First-principles data

When K2NaPb2Cl8 in P-1 is calculated with PBEsol+D3 (remark: doubtful: it includes the strain energy of another functional's geometry), the energy of mixing ΔE_mix (reference states: K3Pb2Cl8 and Na3Pb2Cl8, both in space group P-1) is 0.427 meV per atom.